First-principles data

compound; symmetry; system; theory; result
ordered Cd0.75Zn0.25S; Pm, No. 6; -; r²SCAN; formation energy -0.8 eV/atom
HfZrSn2Se8; -; 2D sheet, uniaxial strain of -1.2% parallel to the shortest primitive vector; optB88-vdW; work function 6.0 eV